Computed values

When La on Zr's site next to interstitial H in HfZrO4 (Pc) (polar orthorhombic phase, Hf and Zr in alternate (001) planes, charge 0, C1 symmetry, local vibrational mode: the 2nd highest of 2, a bend or wag of H across its bond to O) is calculated with PBEsol at r2SCAN's lattice, the harmonic frequency ω is 907 cm-1.
We ran ωB97M-V/SMD//B3LYP-D4 on the first transition state in the aqueous cleavage of the Sc-O bond of Sc(OH)2(H2O)-OSi(OH)3 (a cluster model of a silicate of Sc) by F⁻ (3 further explicit waters, etchant at 1 mol/L, a path on which the metal first binds the new group; at this point: Sc-F forms) and found that its Sc-O WBO (bond to leaving group) is 0.55, its IAO net charge q(Sc) of the central atom is 1.36 e, its q_IAO(leaving O) is -1.01 e and its Sc-F WBO (bond being formed) is 0.08.
We ran r2SCAN on an O dangling bond (backed by one Si) with added OH near the interface of SiO2 on Si0.75Ge0.25(001) strained to Si (5.4 Å into the amorphous SiO2 from interface 1) (remark: one site in one model; the site was built around H, so may be tight; a lower structure may be missing; not checked against measurements) and found that its passivation ΔE referenced to molecular O2 and H2, midgap Fermi level of Si0.75Ge0.25, negative if exothermic is -0.75 eV and its reaction energy of passivation by H2O with 1/2 H2 released (negative if exothermic), E_F at mid-gap of Si0.75Ge0.25 is 1.73 eV.
We ran r2SCAN on HSE06 geometries on Al on Hf's site next to interstitial Cu in monoclinic HfO2 (P21/c) (charge +3, spin 1/2, about C1 symmetry, nucleus: Al with 6 O at 1.85 to 2.18 Å and 1 Cu at 2.53 Å, part of the defect, 2.96 Å from the atom with the most spin) and found that its e²qQ/h of ²⁷Al is 5.13 MHz and its spin density integrated over the atom's Voronoi cell is -0.002 electrons.
We ran r2SCAN ΔSCF on r2SCAN+rVV10 geometries on a Cl atom (in Cl2HHfO; bonded to Hf; accepting an H bond from O; one of 2 alike) of the adsorbed product of the step O-HfCl3* + H2O → O-HfCl2(OH)* + HCl (earlier: HfCl4 binds at O-H and loses Cl as HCl) on amorphous InGaZnO4 with 6.9 OH per nm² (coverage 0.86 per nm²) (remark: its lab check passed, but had no case like this; one small patch, and a learned potential made the glass; the surface is metastable, as it has a lower form; the product may have lower forms) and found that its Cl 2p3/2 BE (vs. E_vac of the adsorbate-free surface, one-point calibration to experiment) is 202.56 eV.
We ran ωB97M-V//r2SCAN+rVV10 on the reaction NH3(g) → NH2* + H* (dissociative adsorption; NH2 goes to the B atom and H to the N atom) at two bonded surface atoms (bare B and bare N) on adsorbate-free GaN(10-10) (A = 1.32 nm² per surface cell) (remark: not checked against measurements; the adsorbed state is at another site) and found that its E_ads before reaction (negative = bound) is -1.71 eV.
When zinc blende AlN with Ga on 12.5% of the cation sites and Y on 12.5% of the cation sites (stress-free, one quasi-random Al36Ga6Y6N48 cell) is calculated with r2SCAN+rVV10, the unit-cell volume per cation site is 22.60 Å³.
We ran r2SCAN on an In atom (with a share of the trapped electrons; neighbours O at 2.12, 2.16, 2.24 and 2.26 Å; nearest metal In at 2.92 Å; 2.81 Å from the defect) at interstitial H (charge -1; as a hydroxyl; nearest metals Zn at 2.5 Å, Zn at 2.6 Å, Zn at 2.6 Å, In at 2.7 Å and In at 2.8 Å) in amorphous In-Zn oxide (In:Zn = 2:1) (remark: a learned potential made the glass; it may ionize in a larger cell; metals trap two of the electrons, and in HSE06 such forms are almost never as stable as charge +1) and found that its s-electron gain inside the atomic sphere vs. the same atom with no defect is 0.12.
When the ligand transfer O* + COF2 → O-COF* + F*, which hands F to a top Y atom (originally bonded to 5 O) on bare bixbyite Y2O3(111) (1.94 nm² cell) is calculated with HSE06-D3(BJ)//r2SCAN+rVV10 (remark: not checked against measurements; a higher saddle may lie on the way; the saddle covers only a later part of the step), the activation energy E_a, referenced to the adsorbed state is 0.83 eV and the transition-state energy relative to the separated reactants is -1.41 eV.
When the bond scission of adsorbed COOH that gives CO2* and H* on iridium (100) is calculated with optB88-vdW//rev-vdW-DF2 (remark: the same calculation in rev-vdW-DF2 missed its lab check), the activation barrier relative to the adsorbed reactant is 1.09 eV.
We ran rev-vdW-DF2 on an ordered monolayer of the thiol C12H10S (R-SH → RS* + H*, R = biphenyl-4-yl, H* on a surface anion) on pristine (10-10) surface of wurtzite ZnO (molecules packed at 2.39 per nm², 2 to a cell) and found that its mean number of adsorbate–substrate bonds is 1.5 per molecule and its mean bonding distance between sulfur in the molecule and zinc in the surface is 2.36 Å.
When P42/mnm SnO2 with [I_O] = 1.1×10²¹ cm⁻³ (2.08% of O sites) (neutral dopants repeated periodically, r2SCAN lattice constants of the undoped host, site symmetry m (C_s), SOC neglected) is calculated with r2SCAN (remark: not checked against measurements; another form is close in energy, and other methods may prefer it), the Fermi level relative to the conduction band minimum in the rigid-band model of the undoped host with the same number of electrons is 1.293 eV and the electronic density of states at E_F from the undoped band structure, rigidly filled with the same number of conduction electrons is 1.8e+21 per eV per cm³.